compound; space group; method; result
RbSn2VF8; P-1, no. 2; r2SCAN+U+rVV10; magnetic moment per atom 0.17 μB per atom
La6Ir2Pt; P-31m, no. 162; r²SCAN; "L* value 75; redness (a*) 6; b* value 18; C* 19"
SrPd6In6; Immm, no. 71; r²SCAN; "hyperbolic bandwidth 0.00 eV; average interband dielectric loss factor ε″ over the 800–2500 nm band 39"
Ti2NiPt; Pmmn, no. 59; r²SCAN; "unscreened Drude plasma energy 2.85 eV; unscreened plasma energy (minimum over polarisation directions) 1.90 eV; energy of the lowest-lying plasmon 12.52 eV; absorptance averaged over the solar spectrum in the opaque limit 42 %; light transmittance τ_v of a 10 nm layer 21 %; hyperbolic bandwidth 0.00 eV"